* Ca₂Pd₃Si (R3̄m, rhombohedral), neutral calcium-on-palladium antisite defect (CaPd), 24-atom cell, μi = μi(pure element): r2SCAN+SOC (remark: doubtful: it includes the strain energy of another functional's geometry) energy of formation 2.63 eV
* Co₂Cu₅ (C2/m, monoclinic): GGA-PBEsol min. internuclear distance 2.430 Å
* PtNiF₂ (R3̄m, rhombohedral), neutral fluorine self-interstitial (Fᵢ), 36-atom simulation cell: r²SCAN (remark: doubtful) DOS near EF (about ±0.4 eV) 0.407 states/eV per atom, spin polarisation near the Fermi level -34.37 %, cell spin magnetic moment 22.2 μ_B
* LaAgCu (C2/m, monoclinic): WC (remark: doubtful: it includes the strain energy of another functional's geometry) ΔEf -0.19 eV atom⁻¹
* Mo₂C (101̄0) (P3̄1m, trigonal), 9.0 Å thick layer: HSE WF 4.56 eV; vs measured: Mo2C (phase not stated): work function = 4.74 eV
* AgCu₇ (Cmmm, orthorhombic), substitutional gold on the silver site (AuAg), 1-in-4 replacement: GGA-PBEsol DOS near EF (about ±0.4 eV) 0.294 states/eV per atom
* AlB2-type YB2 (P6/mmm): GGA-PBEsol DOS near EF (about ±0.4 eV) 0.342 states/eV per atom, Hill-averaged shear modulus GH 160.0 GPa, VRH-averaged elastic modulus E 366.9 GPa, c11 379.9 GPa, c12 49.79 GPa, c13 86.64 GPa
* MnB₄ (Pnnm, orthorhombic): PBEsol+DMFT maximum PM-phase persistent d-shell moment 0.446 μ_B, maximum instantaneous local moment of a d shell 1.793 μ_B, QP mass enhancement 1.860